Zr$_{4}$AuGe (P4/mcc), bismuth replacing germanium ($\mathrm{Bi_{Ge}}$), on 1 of 4 sublattice sites / GGA-PBEsol / DOS within ~0.4 eV of E$_{F}$: 0.907 states/eV per atom
AuAsTe (Pnma) / r2SCAN meta-GGA / DOS within ~0.4 eV of E$_{F}$: 0.283 states/eV per atom
strontium selenite (P2$_{1}$/m), (0 0 1) slab, 12.5 Å thin film / HSE06 hybrid DFT / calculated minimum direct band gap: 5.184 eV
Ag9Cu (P4/m), (101) surface, 10.1 Å film / r2SCAN meta-GGA / γ$_{surf}$: 1.13 J m⁻²